LAK on r2SCAN geometries predicts that a Zn atom (bonded to 4 O; 2.96 Å from the defect) at interstitial H (charge -1; as a hydroxyl; nearest metals Zn at 2.5 Å, Zn at 2.6 Å, Zn at 2.7 Å, Zn at 3.0 Å and Zn at 3.0 Å) in amorphous ternary oxide containing gallium and zinc in a mole ratio of 1 to 5 (remark: such values missed their lab check; a learned potential made the glass; it may ionize in a larger cell; metals trap two of the electrons, and in HSE06 such forms are almost never as stable as charge +1) has a quadrupole coupling C_Q of ⁶⁷Zn of 27.9 MHz.
rev-vdW-DF2//r2SCAN+rVV10 predicts that MoO2Cl2 adsorbed on a full inhibitor layer of pivalic acid (bound by tBuCOOH + NH2* → C5H9O2* + NH3; 3.4 per nm²) on amorphous Si3N4 with 4.3 NH2 and 4.3 NH per nm² (1.16 nm² cell) (remark: not checked against measurements; one patch of a glass that a learned potential made; the slab has a lower form) has a molecular adsorption energy (negative if bound) of -0.28 eV.
HSE06-D3(BJ)//r2SCAN+rVV10 predicts that the reaction Ge-H* + SiMe3(NMe2) → Ge-SiMe3* + HNMe2 (SiMe3(NMe2) = (dimethylamino)trimethylsilane) on Ge(100)-(2×1), with one H on each dimer atom (1.28 nm² cell) (remark: not checked against measurements) has a reaction energy (from the separated reactants to the adsorbed products) of -0.69 eV, a reaction energy (from the separated reactants to the separated products) of -0.34 eV and a desorption energy of the gaseous product of 0.35 eV.
r2SCAN+rVV10//rev-vdW-DF2 predicts that Cu(cyclo[CCH2CH2CHCHCH2CH2CH])(hfac) adsorbed on Al-terminated θ-CuAl2(001) (hfac: hexafluoroacetylacetonate) (remark: the same calculation in rev-vdW-DF2 missed its lab check; the surface itself rearranges) has a formation energy (against Cu(s), CH4(g), H2O(g), HF(g) and H2(g)) of 16.12 eV.
r²SCAN gives an O atom (bonded to 2 In and 1 Zn; 3.02 Å from the defect) at interstitial H (charge +1; as a hydroxyl; nearest metals Ga at 2.3 Å, Zn at 2.4 Å, Zn at 2.5 Å, Zn at 2.6 Å and In at 3.1 Å) in amorphous InGaZnO_x (In/Ga/Zn molar ratio 1/1/2) (remark: not checked against measurements; a learned potential made the glass; without the cell's charged background, about 0.2 eV higher per unit of positive charge; with the core hole its sign may differ) an initial-state O 1s binding-energy shift (relative to its element's mean in the defect-free film) of 0.07 eV and an initial-state O 1s binding-energy shift (relative to the same atom without the defect) of 0.01 eV.
HSE06 gives P on Ti's site in tetragonal BaTiO3 (P4mm) (remark: the perfect host is probably unstable at 0 K) a distance from the P atom to its nearest neighbour, O (charge +1) of 1.54 Å and a displacement of the P atom from the lattice site (charge +1) of 0.53 Å.
HSE06 on r2SCAN geometries gives an O atom (bonded to 1 In, 1 Ga and 1 Zn; 3.76 Å from the defect) at interstitial H (charge +1; as a hydroxyl; nearest metals Ga at 2.4 Å, In at 2.7 Å, Ga at 2.8 Å, Zn at 2.9 Å and Ga at 2.9 Å) in a-InGaZnO₄ at a low density of 5.53 g/cm³ (remark: such values missed their lab check; a learned potential made the glass) a quadrupole coupling C_Q of ¹⁷O of 4.72 MHz.
LDA predicts that polar Pca2₁ HfO₂ containing Ba on 3.12% of cation sites together with compensating O-site vacancies on 1.56% of O sites (Hf₃₁BaO₆₃ SQS (one configuration), (001) film strained biaxially by +1%, collective polarization reversal, anions crossing the cation planes, Pbcm-mediated) (remark: not checked against measurements) has a switching barrier of 156.5 meV per formula unit, an energy of the reversed state relative to the start, with the dopants left in place of -0.1 meV per formula unit and a spontaneous polarization (half the charge switched along c) of 65.2 μC/cm².